Task: estimate the r2SCAN on HSE06 geometries result for a Ti–H defect pair (Ti(Mg)–H(i)) in MgO (charge -1, spin 1, about C3v symmetry, nucleus: Mg with 1 H at 1.79 Å and 6 O at 2.12 to 2.24 Å, 2.84 Å from the atom with the most spin, mean of 3 alike) (remark: the isotropic part lacks core polarization).
Answer: isotropic ²⁵Mg hyperfine coupling a -0.44 MHz and axial ²⁵Mg hyperfine coupling b (A∥ = a + 2b) -0.32 MHz